DFT results

When SrAlSiN₃ (P2₁, monoclinic) is calculated with r2SCAN meta-GGA, the m*_DOS (electrons) is 1.5 m_0, the NC (300 K) is 4.5e+19 per cm³, the E_CB2 − E_CB1 is 0.20 eV, the mh* is 0.99 m_0, the density-of-states mass md* for holes is 1.4 m_0 and the valence-band effective DOS at 300 K is 3.9e+19 per cm³.
When Ba2InGa4Sn3 (P-4m2) is calculated with r2SCAN meta-GGA, the shortest Ga–Sn bond length is 2.72 angstrom, the shortest In–Ga bond length is 2.85 angstrom and the shortest Ba–Ga bond length is 3.62 angstrom.
We ran r2SCAN meta-GGA on Cr₅Rh (P4/mmm, tetragonal) and found that its average QTAIM atomic volume of Cr is 12.3 Å³ and its average QTAIM atomic volume of Rh is 17.8 Å³.
When Sr₂Au₃InGe₄ (P4̄m2, tetragonal) is calculated with r2SCAN meta-GGA, the N(EF) is 0.26 per eV per atom.